{"compound": "a-SiO₂ (4.1 OH/nm²)", "system": "(benzene)(1,3-cyclohexadiene)ruthenium adsorbed on a full inhibitor layer of bis(dimethylamino)dimethylsilane (bound by SiMe2(NMe2)2 + H* → SiC4H12N* + C2H7N; 2.1 per nm²), less one molecule per cell,, slab cell with a surface area of 1.45 nm²", "method": "r2SCAN+rVV10", "remark": "one patch of a glass that a learned potential made; the reference layer relaxed to a lower form; the slab has a lower form", "minimum interatomic distance between H of the adsorbed molecule and O of the substrate surface [Å]": 2.38, "height of the precursor's Ru relative to the undisturbed layer's topmost non-H atom [Å]": 0.0, "net Bader charge of the adsorbed molecule [e]": 0.01}
{"compound": "a-HfO₂ (6.7 OH/nm²)", "system": "H2O adsorbed on a full inhibitor layer of bis(dimethylamino)dimethylsilane (bound by SiMe2(NMe2)2 + H* → SiC4H12N* + C2H7N; 1.7 per nm²), slab cell with a surface area of 1.19 nm²", "method": "r2SCAN+rVV10", "remark": "one patch of a glass that a learned potential made", "minimum interatomic distance between H of the adsorbed molecule and O of the substrate surface [Å]": 1.76, "minimum interatomic distance between O of the adsorbed molecule and H of the substrate surface [Å]": 1.80, "net Bader charge of the adsorbed molecule [e]": -0.01}
{"compound": "amorphous WO₃ with an OH density of 4.1 nm⁻², as a model of native W oxide", "system": "tetrakis(dimethylamido)hafnium adsorbed on a full inhibitor layer of bis(dimethylamino)dimethylsilane (bound by SiMe2(NMe2)2 + 2 H* → SiC4H13N* + C2H7N; 2.0 per nm²), less one molecule per cell,, slab cell with a surface area of 1.46 nm²", "method": "r2SCAN+rVV10", "remark": "one patch of a glass that a learned potential made", "minimum interatomic distance between H of the adsorbed molecule and O of the substrate surface [Å]": 2.42, "height of the precursor's Hf relative to the undisturbed layer's topmost non-H atom [Å]": 1.5, "net Bader charge of the adsorbed molecule [e]": 0.02}